Calculations on Sr3As2 (space group R-3c) with PBEsol yield a calculated smallest direct gap of 0.830 eV.
In experiments on NiO (Fm-3m), the ordered moment is 2 μB (for Ni, bulk). Calculations on NiO (space group R3m) with r2SCAN yield a spin polarisation near the Fermi level of -99.81 % and a largest single-site spin moment (m_max) of 1.658 Bohr magnetons.